DFT results

Compound, Symmetry, System, Method, Result
Al3NPAs, "P3m1, no. 156", "uniaxially strained by +1.5% along [0001], zero transverse strain", MACE-MPA-0 (machine-learned potential), "energy relative to the unstrained cell 2.645 meV/atom; uniaxial stress, positive in tension 3.115 GPa"
Mg3Au, P63/mmc, -1.6% biaxial strain in the (0001) plane, SevenNet-l3i5 (machine-learned potential), "energy relative to the unstrained cell 4.004 meV/atom; mean in-plane stress, positive in tension -2.028 GPa"
SiGe, "P3m1, no. 156", biaxially strained by +1% in the (0001) plane, MACE-MPA-0 (machine-learned potential), "energy relative to the unstrained cell 2.378 meV/atom; mean in-plane stress, positive in tension 1.714 GPa"
In3GaAs2Sb2, "Cm, no. 8", biaxially strained by +1.2% in the (010) plane, PET-OMat-S (machine-learned potential), "energy relative to the unstrained cell 2.357 meV/atom; mean in-plane stress, positive in tension 1.005 GPa"
PbCdS2O6, Pm, -0.75% biaxial strain in the (001) plane, PET-OMAD-S (machine-learned potential), "energy relative to the unstrained cell 0.492 meV/atom; mean in-plane stress, positive in tension -0.802 GPa"
CoNi3Al4, "Im-3m, no. 229", biaxially strained by +1% in the (001) plane, SevenNet-0 (machine-learned potential), "energy relative to the unstrained cell 0.742 meV/atom; mean in-plane stress, positive in tension 1.029 GPa"
BaCl2, P-62m, -1.5% uniaxial strain along [11-20], PBE+D3, "energy relative to the unstrained cell 0.763 meV/atom; uniaxial stress, positive in tension -0.544 GPa"
In4Al2As5Sb, "Cm, no. 8", +2% biaxial (100) strain at constant perpendicular cell length, DFT (r2SCAN), "energy relative to the unstrained cell 9.420 meV/atom; mean in-plane stress, positive in tension 2.647 GPa"
Cd2PCl, -, "atomically thin sheet, in-plane uniaxial ε = +2.4%, ⊥ shortest lattice translation, other dimensions kept constant", PET-MAD-S 1.6+D3(BJ) (machine-learned potential), "energy relative to the unstrained cell 3.440 meV/atom; uniaxial stress, positive in tension 1.160 N/m"
TiSi2O6, "C222, no. 21", biaxially strained by +2% in the (001) plane, DFT (PBEsol), "energy relative to the unstrained cell 4.012 meV/atom; mean in-plane stress, positive in tension 2.038 GPa"
MoSeS, "P-3m1, no. 164", biaxially strained by +3.6% in the (0001) plane, PET-MAD-S 1.6+D3(BJ) (machine-learned potential), "energy relative to the unstrained cell 31.15 meV/atom; mean in-plane stress, positive in tension 6.894 GPa"
PbB2GeO6, R-3, "+3% biaxial strain in the (0001) plane, other dimensions held", SevenNet-0 (machine-learned potential), "energy relative to the unstrained cell 20.17 meV/atom; mean in-plane stress, positive in tension 8.905 GPa"